Simulation summary

Compound  Space group  System  Functional  Maximum site-projected spin moment [Bohr magnetons]
FeCo2  -  (0001) film, about 12 Å thick ({111} on the underlying cubic axes), with Pt for the outermost Co  PBEsol  2.621
MnSe  R-3m  -  LDA  4.218